First-principles data

Q: What does r2SCANh give for Ba8Ca8La8Bi7SbO48 (C2/m, #12)?
A: The computed Eg (with SOC) is 3.67 eV, the ρ is 6.66 g cm⁻³ and the decomposition energy (negative if stable) is 9 meV atom⁻¹.

Task: estimate the HSEsol result for Mg16Sn16BiAs16P15 (C2, #5).
Answer: computed Eg (with SOC) 1.39 eV, ρ 4.15 g cm⁻³ and decomposition energy (negative if stable) 22 meV atom⁻¹

Task: estimate the r2SCANh result for Ca8Ti8Te7SeO48 (P312, #149).
Answer: computed Eg (with SOC) 3.89 eV, ρ 4.46 g cm⁻³ and decomposition energy (negative if stable) 17 meV atom⁻¹

Task: estimate the HSE06 result for La36Mo5TeO72 (P-1, #2).
Answer: computed Eg (with SOC) 3.71 eV

Task: estimate the HSE06 result for SrMg7Zn56O64 (Cm, #8).
Answer: computed Eg (with SOC) 2.80 eV

Task: estimate the HSE06 result for Pb7ZnTi8O24 (Pm-3m, #221).
Answer: computed Eg (with SOC) 2.34 eV, ρ 7.95 g cm⁻³ and decomposition energy (negative if stable) 113 meV atom⁻¹

Q: What does HSE06 give for In24V7AsO56 (Fmm2, #42)?
A: The computed Eg (with SOC) is 2.81 eV.

Q: What does r2SCANh give for Y12Bi3PO28 (C2/m, #12)?
A: The computed Eg (with SOC) is 2.74 eV, the ρ is 6.22 g cm⁻³ and the decomposition energy (negative if stable) is 65 meV atom⁻¹.